We ran ωB97M-V/SMD//B3LYP-D4 on Ga–As bond scission in Ga(OH)₂(H₂O)-AsH₂, a molecular model of GaAs, via acidic hydrolysis with H₃O⁺ in water (hydrolysis in 1 M etchant with 4 extra explicit solvent waters) (remark: this method missed its lab check; no saddle was found, so a constrained structure stands in for it; in ωB97M-V/SMD it lies below a neighboring minimum, so is no barrier from that side; includes the metal's uptake of water; the metal may hold too few waters) and found that its Gibbs energy of the second transition state relative to the separated reactants (Ga-As breaks, 25 °C) is 2.5 kJ/mol.